DFT results

AlPdNi2 in P4/mmm by SevenNet-0 (machine-learned potential) -> ΔH_f -0.5 eV/atom
CuAuSr2P2 in P-6m2 by DFT (PBEsol) -> electronic DOS in a window of about ±0.2 eV centered on the Fermi energy 0.188 states/eV per atom, Hill shear modulus 42.95 GPa, Young's modulus E in the Hill approximation 107.8 GPa, single-crystal elastic constant C11 158.8 GPa, single-crystal elastic constant C12 56.75 GPa, single-crystal elastic constant C13 40.95 GPa